Calculated properties

HSE06 run on F_O defect in a-In-Zn-O (In/Zn = 5/1), O site, originally CN = 3 with r(O–In) = 2.04, 2.06, 2.08 Å (remark: a learned potential made the glass; not checked against measurements; one site in one model; one of its charges may have a lower form; the ion has left its site, so it's more like an interstitial near a neutral vacancy; it settled at another place or with other bonds; in a larger cell the conduction band may take its electrons) finished: (+1/-1) charge transition level below the CBM = -0.97 eV
PBEsol run on surface-hydroxylated α-Al2O3(0001) with bridge-bonded OH at an areal density of 15.3 nm⁻², band of the O-H stretch of OH bonded to two Al (the higher in wavenumber of 2 such; 2 modes per cell) at the reacting site before the step O-H* + RuCp2 → O-Ru(C5H5)* + CpH, slab model with a cell area of 1.4 nm² (remark: not checked against measurements) finished: IR intensity per cell with the field normal to the surface = 23 km/mol
LAK ΔSCF on r2SCAN geometries run on a-In–Ga–Zn–O with cation ratio In:Ga:Zn = 1:4:1, metal atom (of those within 4 Å) whose 1s level changes most at an O vacancy (charge +2) (remark: not checked against measurements; a learned potential made the glass; some sites include a lasting rearrangement of the glass) finished: 1σ spread of the In 3d core-level binding-energy shift over 5 sites where that atom is In = 0.31 eV
LDA on r2SCAN+rVV10 geometries run on a shorted capacitor of polar (Pca21) HfO2 (001) between Ti-ended TiN(111) electrodes, 8 cation planes thick, rock-salt TiN strained to fit the film, abrupt single-domain model, polarization counted from cubic fluorite, with 1/2 F added for each outermost cation at its top interface, at the top electrode (remark: the same calculation in r2SCAN+rVV10 missed its lab check; includes any change in the interface's bonding) finished: Φ_n(P away from electrode) − Φ_n(P toward electrode) = 0.45 eV
HSE06 on r2SCAN geometries run on amorphous InGaO_x (In/Ga = 1/5), O atom (neighbours Ga at 1.87 Å (which has 4 O), Ga at 1.90 Å (5 O), Ga at 2.15 Å (3 O); 3.08 Å from the defect) at an O vacancy holding one H (charge -1; as H on metal; the missing O was bonded to 3 Ga; nearest metals Ga at 1.8 Å, Ga at 1.8 Å, Ga at 2.0 Å, Ga at 3.3 Å and Ga at 3.6 Å) (remark: such values missed their lab check; a learned potential made the glass; metals trap two of the electrons, and in HSE06 such forms are almost never as stable as charge +1) finished: ¹⁷O NMR quadrupolar coupling parameter C_Q = 6.34 MHz, electric field gradient asymmetry parameter = 0.18
harmonic transition-state theory on r2SCAN+rVV10//rev-vdW-DF2 run on CC(O)O(a) → CO2(a) + C(a) on the iridium (100) surface (remark: the same calculation in rev-vdW-DF2 missed its lab check on barriers) finished: log10 k_f(200 °C) in s⁻¹ = 7.4, log10 k_f(300 °C) in s⁻¹ = 8.6, log10 k_f(400 °C) in s⁻¹ = 9.4, base-10 logarithm of the per-site reverse rate constant in s⁻¹ at 300 °C and unit coverages = 2.4
RPBE on r2SCAN geometries run on TaC (space group Fm-3m), Ir dissolved, chemical potentials bounded by the elemental phases or spontaneous vacancy formation, competing compounds not considered (remark: not checked against measurements) finished: Ta-rich equilibrium activation enthalpy of interstitial diffusion, with its most stable site as the zero of energy = 7.37 eV, C-rich equilibrium activation enthalpy of interstitial diffusion, with its most stable site as the zero of energy = 7.78 eV
r²SCAN run on amorphous GaZnO_x (Ga/Zn = 2/1), O atom (of a hydroxyl; neighbours Ga at 1.89 Å (which has 4 O), Zn at 2.09 Å (4 O), Zn at 2.45 Å (5 O); H at 0.990 Å; 0.99 Å from the defect) at interstitial H (charge -1; as a hydroxyl; nearest metals Ga at 2.2 Å, Ga at 2.2 Å, Zn at 2.4 Å, Ga at 2.9 Å and Ga at 3.1 Å) (remark: such values missed their lab check; a learned potential made the glass; metals trap two of the electrons; the sign means little, as η is near 1) finished: ¹⁷O NMR quadrupolar coupling parameter C_Q = 4.09 MHz, electric field gradient asymmetry parameter = 0.96
HSE06 on r2SCAN geometries run on amorphous In-Ga-Zn oxide (In:Ga:Zn = 1:1:2), In atom (bonded to 5 O; 3.01 Å from the defect) at interstitial H (charge -1; as H on metal; nearest metals Zn at 1.7 Å, Zn at 1.8 Å, Zn at 2.8 Å, Zn at 3.0 Å and In at 3.0 Å) (remark: such values missed their lab check, which had only other elements; a learned potential made the glass; usually not the lowest form at this charge) finished: C_Q(¹¹⁵In) = 312 MHz
ωB97M-V//ωB97X-D3(BJ) run on gas-phase TaH(CH3)2Cl2 + AlH3 ligand-exchange product complex before dissociation into TaH2(CH3)Cl2 and AlH2(CH3), singlet spin state (remark: not checked against measurements) finished: ΔH_298 with respect to the isolated reactants = -104.8 kJ/mol
r2SCAN+rVV10 run on wurtzite AlN doped with O (6.25% of anion sites), charge-compensated by cation vacancies (2.08% of cation sites), (0001)-oriented layer strained -1% along both in-plane axes, Al47N45O3 cell finished: average length of bonds to O = 1.812 angstrom
PBEsol on r2SCAN geometries run on ZrB2 (space group P6/mmm), interstitial Ta (remark: not checked against measurements; may not be converged with the cell's size) finished: Ta defect formation energy (reference: elemental bulk Ta) = 13.31 eV
rev-vdW-DF2 run on bare (101) surface of anatase TiO2, ordered monolayer of the phosphonic acid C7H9O3P (R-PO(OH)2 → RPO3H* + H*, R = benzyl, H* on a surface anion), Γ = 2.58 molecules nm⁻², 1/cell (remark: this kind of calculation missed its lab check; such changes were mostly too negative; protons moved, so the layer isn't quite the equation's product) finished: work function shift relative to the uncoated surface, from the vacuum potential step in the absence of band bending = -0.44 eV
r2SCAN-D4/SMD//B3LYP-D4 run on Ge-Ge bond cleavage in Ge(GeH3)(OH)F-GeH3 (a cluster model of germanium) by OH⁻ in aqueous solution, microsolvated by 3 extra waters, 1 mol/L etchant, associative route (remark: this method missed its lab check) finished: Gibbs free energy of association of the separated reactants into the reactant complex at 25 °C = -2.8 kJ/mol, free energy of TS1 (Ge–O formation with H transfer) relative to the isolated reactants at 25 °C = 15.2 kJ/mol, Gibbs energy change from the separated reactants to the first intermediate (adduct) at 25 °C = -12.2 kJ/mol, ΔG(separated reactants → TS2) for Ge–Ge bond cleavage at 25 °C = 48.5 kJ/mol, ΔG of the second intermediate vs. separated reactants (bond broken, new group bound to the center, 25 °C) = 42.1 kJ/mol, relative Gibbs energy of the third transition state (hydrogen transfer, 25 °C, separated reactants = 0) = 50.7 kJ/mol
HSE06 on r2SCAN geometries run on Zn2SnO4 (P4122) doped with 1.5×10^21 cm^-3 W on Sn sites (12.5% substitution), periodic charge-neutral doping, pristine r2SCAN lattice constants, SOC not included (remark: not checked against measurements) finished: relative conduction band velocity at E_F assuming one electron per dopant (doped over undoped, with the dopant-array band-folding correction) = 0.94, Bloch spectral weight of the unfolded CB where E_F would lie if each dopant donated one electron = 90 %, W-projected weight of the conduction band at the E_F expected for one electron per dopant = 3.6 %, site-projected conduction-band weight (replaced atom, before doping, at the level reached with one electron per dopant) = 3.0 %
HISS run on Si, As-Si pair (As_Si–Si_i), total spin moment of 1 μB in the 0 charge state and 0 μB in the -1 charge state (remark: it has rearranged away from the named sites; this method missed its lab check) finished: (0/-1) charge transition level above the VBM = 1.03 eV, (0/-1) charge transition level below the CBM = 0.39 eV